DFT results

- wurtzite AlN alloyed with Lu at 8.33% of the cation sites, (0001) film at +2% biaxial strain, one quasi-random Al44Lu4N48 cell, single domain: PBEsol (remark: not checked against measurements) elastic constant C11 315 GPa, elastic constant C12 115 GPa, elastic constant C13 112 GPa, elastic constant C33 253 GPa, elastic constant C44 112 GPa
- wurtzite Al0.75Sc0.25N with Ga on 16.7% of the cation sites, (0001) film at 0% biaxial strain, one quasi-random Al28Sc12Ga8N48 cell, single domain: LDA (remark: not checked against measurements) elastic constant C11 321 GPa, elastic constant C12 153 GPa, elastic constant C13 133 GPa, elastic constant C33 247 GPa, elastic constant C44 96 GPa
- 12.5% Si-substituted polar orthorhombic HfO2 (Pca21) with layer-by-layer dopant filling of adjacent cation planes normal to a, stress-free, Hf28Si4O64 cell, single domain, axis 1 the long one and 3 along the polarization as counted from fluorite: LDA (remark: not checked against measurements) elastic constant C11 389 GPa, elastic constant C22 391 GPa, elastic constant C33 393 GPa, elastic constant C23 145 GPa, elastic constant C13 131 GPa, elastic constant C12 160 GPa
- polar orthorhombic ZrO2 (space group 29) with cation-site Sc at 6.25% and compensating O vacancies on 1.56% of the O sublattice, (001) film at +2% biaxial strain, one quasi-random Zr30Sc2O63 cell, single domain, axis 1 the long one and 3 along the polarization as counted from fluorite: r2SCAN+rVV10 (remark: not checked against measurements) elastic constant C11 253 GPa, elastic constant C22 352 GPa, elastic constant C33 344 GPa, elastic constant C23 107 GPa, elastic constant C13 74 GPa, elastic constant C12 76 GPa
- polar orthorhombic (Pca21) ZrO2 with Tm on 18.8% of the cation sites and compensating vacancies on 4.69% of the O sites, stress-free, one quasi-random Zr26Tm6O61 cell, single domain, axis 1 the long one and 3 along the polarization as counted from fluorite: LDA (remark: not checked against measurements; the polar phase is strongly distorted) elastic constant C11 340 GPa, elastic constant C22 405 GPa, elastic constant C33 380 GPa, elastic constant C23 140 GPa, elastic constant C13 109 GPa, elastic constant C12 140 GPa
- wurtzite Al0.75Sc0.25N alloyed with Ga at 8.33% of the cation sites, (0001) film at -3% biaxial strain, one quasi-random Al32Sc12Ga4N48 cell, single domain: LDA (remark: not checked against measurements) elastic constant C11 354 GPa, elastic constant C12 179 GPa, elastic constant C13 142 GPa, elastic constant C33 325 GPa, elastic constant C44 78 GPa
- wurtzite AlN with 12.5% In and 12.5% La on the cation sublattice, stress-free, one quasi-random Al36In6La6N48 cell, single domain: r2SCAN+rVV10 (remark: not checked against measurements) elastic constant C11 291 GPa, elastic constant C12 129 GPa, elastic constant C13 106 GPa, elastic constant C33 292 GPa, elastic constant C44 80 GPa
- polar orthorhombic (Pca21) Hf0.5Zr0.5O2 with Si on 6.25% of the cation sites, (001) film at -2% biaxial strain, one quasi-random Hf15Zr15Si2O64 cell, single domain, axis 1 the long one and 3 along the polarization as counted from fluorite: PBEsol (remark: not checked against measurements) elastic constant C11 362 GPa, elastic constant C22 379 GPa, elastic constant C33 403 GPa, elastic constant C23 147 GPa, elastic constant C13 118 GPa, elastic constant C12 156 GPa